the aqueous oxidation of the Si-Ge bond of SiF3-GeH3 (a cluster model of SiGe) by HO2⁻, 3 further explicit waters, etchant at 1 mol/L, multistep oxidation by ωB97M-V/SMD//B3LYP-D4 (remark: this method missed its lab check; ωB97M-V's barriers for Ge and SiGe are far above those from measured etch rates) -> Gibbs free energy barrier at 25 °C (largest rise from the reactants or any preceding minimum) 43.4 kJ mol⁻¹, decadic logarithm of the Eyring–Polanyi rate per bond in s⁻¹ at 25 °C with etchant at 1 mol dm⁻³ 5.2
hydrolytic cleavage of the silicon–carbon bond in Si(CH₂SiH₃)₂(OH)-CH₂SiH₃ (a molecular model for SiC or SiCO) by liquid water, 3 further explicit waters, in pure water, an alternative to the lowest path found, dissociative path by LC-ωPBE-D3(BJ)/SMD//B3LYP-D4 (remark: this method missed its lab check; rough, as a constrained structure stands in for a saddle) -> Gibbs free energy barrier at 25 °C (largest rise from the reactants or any preceding minimum) 200.8 kJ mol⁻¹
Ge-H cleavage reaction between the OH⁻ anion and SiGe in aqueous media (cluster model: Ge(GeH₃)₂(SiH₃)-H), 3 additional explicit water molecules, 1 M etchant, direct pathway without an adduct, not the lowest path found by LC-ωPBE-D3(BJ)/SMD//B3LYP-D4 (remark: this method missed its lab check; ωB97M-V's barriers for Ge and SiGe are far above those from measured etch rates) -> Gibbs free energy barrier at 25 °C (largest rise from the reactants or any preceding minimum) 139.1 kJ mol⁻¹
aqueous-phase acidic hydrolysis of the silicon–nitrogen bond by H₃O⁺ in silicon nitride modeled as the SiF₃-NH₂ cluster, 3 additional explicit water molecules, 1 M etchant, associative pathway, not the lowest path found by ωB97M-V/SMD//B3LYP-D4 (remark: this method missed its lab check; rough, as a constrained structure stands in for a saddle; a structure keeps a stray imaginary mode; probably too high, as the hydronium must stay beside the bond; ωB97M-V's Si-N barriers are far below those from measured etch rates) -> Gibbs free energy barrier at 25 °C (largest rise from the reactants or any preceding minimum) 59.8 kJ mol⁻¹